Computed values

Within r²SCAN+rVV10, BCl3 adsorbed on Ru(0001)-(2×2)-O with 0.25 ML O in hcp hollows (undissociated, 0.99 molecules/nm²) (remark: at best metastable, as a reacted form is lower in r2SCAN+rVV10) is found to have a shortest bond from adsorbate Cl to surface Ru of 2.52 Å, a shortest bond from adsorbate B to surface Ru of 2.17 Å and a largest change in B-Cl bond length on adsorption of 0.247 Å.